First-principles data

Calculations on trigonal MgTa₂O₆ (P3̄1m) with DFT-r2SCAN yield a high-frequency dielectric constant ε_∞ (r2SCAN) of 4.27.